DD-PBE0 on HSE06 geometries predicts that the complex formed by tantalum incorporated on the zirconium sublattice and magnesium incorporated on the zirconium sublattice in baddeleyite (ZrO2) (charge -2, spin 1/2, about C1 symmetry, nucleus: Zr with 7 O at 1.98 to 2.37 Å, 3.87 Å from the atom with the most spin) (remark: hardly checked against measurements for such a metal; the isotropic part lacks core polarization) has an axial ⁹¹Zr hyperfine coupling b (A∥ = a + 2b) of 1.24 MHz.